r2SCAN+D3(BJ) gives TaNbS4 [P2/m] a mass per unit volume of 5.622 g/cm3, an average nearest-neighbour interatomic distance of 2.463 Å, a lattice parameter along the a axis of 5.833 Å, a unit cell dimension b of 3.366 Å, a c-axis length of 6.345 Å and a conventional unit cell angle β of 107.5 degrees.

HSE06+D3 predicts that SnSSe [Pmc21] has a mass per unit volume of 5.068 g/cm3, an average nearest-neighbour interatomic distance of 2.607 Å, a lattice parameter along the a axis of 3.734 Å, a unit cell dimension b of 6.450 Å and a c-axis length of 12.50 Å.

HSE06 predicts that NaLaZr2O6 [Pmn21] has a mass per unit volume of 5.467 g/cm3, an average nearest-neighbour interatomic distance of 2.144 Å, a lattice parameter along the a axis of 8.109 Å, a unit cell dimension b of 5.823 Å, a c-axis length of 5.666 Å and a smallest separation between any zirconium atom and another atom of 2.068 Å.

PBEsol predicts that rhombohedral Eu3SnZnTe5 [#160] has a mass per unit volume of 6.969 g/cm3, an average nearest-neighbour interatomic distance of 3.097 Å, a lattice parameter along the a axis of 4.399 Å, a c-axis length of 54.51 Å and a mean Eu-site bond distance (CN = 6) of 3.179 Å.

HSE06 predicts that rhombohedral ordered Mg0.25Hg0.75S [#160] has a mass per unit volume of 6.218 g/cm3, an average nearest-neighbour interatomic distance of 2.522 Å, a lattice parameter along the a axis of 4.151 Å, a c-axis length of 40.50 Å and a mean Hg-site bond distance (CN = 4) of 2.559 Å.

r2SCAN predicts that hexagonal ZrTaCSn [#186] has a mass per unit volume of 10.02 g/cm3 and an average nearest-neighbour interatomic distance of 2.422 Å.

As measured, In (A6, I4/mmm) has a density of 7.31 g/cm³ (298 K). r2SCAN gives rhombohedral In (indium) [#166] a mass per unit volume of 5.835 g/cm3, an average nearest-neighbour interatomic distance of 2.899 Å, a lattice parameter along the a axis of 8.006 Å, a c-axis length of 21.19 Å and a mean radius of the first coordination shell around the indium site of 3.019 Å.

PBEsol predicts that rhombohedral LiNbCl6 (lithium hexachloroniobate) [#148] has a mass per unit volume of 2.797 g/cm3, an average nearest-neighbour interatomic distance of 2.378 Å, a lattice parameter along the a axis of 6.191 Å, a c-axis length of 16.77 Å and a mean Cl-site bond distance (CN = 2) of 2.455 Å.

r2SCAN predicts that Ta2CuCo3Ni2 [Cmmm] has a mass per unit volume of 12.47 g/cm3, an average nearest-neighbour interatomic distance of 2.511 Å, a lattice parameter along the a axis of 7.098 Å, a unit cell dimension b of 7.198 Å, a c-axis length of 3.750 Å and a mean Cu-site bond distance (CN = 12) of 2.581 Å.

PBEsol gives BaAgZn6 [P4/mmm] (remark: doubtful) a mass per unit volume of 6.647 g/cm3, an average nearest-neighbour interatomic distance of 2.698 Å, a c-axis length of 7.925 Å and a mean Zn-site bond distance (CN = 5) of 2.612 Å.

r2SCAN predicts that TiTa2Mo [P42/mmc] has a mass per unit volume of 12.29 g/cm3, an average nearest-neighbour interatomic distance of 2.787 Å, a lattice parameter along the a axis of 6.500 Å and a c-axis length of 6.470 Å.

PBEsol gives cubic Nb2MoNi [#225] a mass per unit volume of 9.249 g/cm3, an average nearest-neighbour interatomic distance of 2.708 Å, a lattice parameter along the a axis of 6.253 Å and a mean Ni-site bond distance (CN = 8) of 2.708 Å.

r2SCAN predicts that rhombohedral Sn3CuAu2 [#167] has a mass per unit volume of 10.41 g/cm3, an average nearest-neighbour interatomic distance of 2.701 Å, a lattice parameter along the a axis of 7.472 Å, a c-axis length of 16.10 Å and a mean Au-site bond distance (CN = 8) of 2.806 Å.

r2SCAN gives tetragonal ordered In0.5Ga0.5Se [#123] a mass per unit volume of 6.173 g/cm3, an average nearest-neighbour interatomic distance of 2.824 Å, a lattice parameter along the a axis of 4.039 Å, a c-axis length of 5.648 Å and a mean Ga-site bond distance (CN = 6) of 2.845 Å.

r2SCAN gives Mo7Rh6 [R-3m] a mass per unit volume of 10.95 g/cm3, an average nearest-neighbour interatomic distance of 2.554 Å, a lattice parameter along the a axis of 5.057 Å, a c-axis length of 26.49 Å and a mean radius of the first coordination shell around the molybdenum site of 2.887 Å.

HSE06+D3 gives monoclinic SiH4 (monosilane) [#15] a mass per unit volume of 0.788 g/cm3, an average nearest-neighbour interatomic distance of 1.482 Å and a conventional unit cell angle β of 118.6 degrees.